Computed values

crystal	case	functional	remark	Ta 4f7/2 binding energy (referenced to the Fermi level, calibrated to one measured line) [eV]
distorted cubic TaN(100) without adsorbates	surface Ta atom (bonded to 5 N, and to C of the adsorbate; 0.5 Å below the adsorbate-free surface's top heavy atom) beside reacted acetic acid (split into C2H3O (on Ta) and OH (on Ta)), coverage 0.65 per nm²	PBEsol ΔSCF on r²SCAN+rVV10 geometries	its lab check passed, but had no case like this; the thin slab distorts; the surface is metastable, as it has a lower form; the slab is probably too thin, so it may be 0.4 eV off; its calibration, in a metal, may not carry over; other products may be lower	23.27